CoPd3Ni2Si3 (space group I-4m2) by r2SCAN meta-GGA → ΔEf -0.1 eV per atom
Nb4TaN5 (space group I4/mmm) by DFT (PBE) → ΔEf -1.0 eV per atom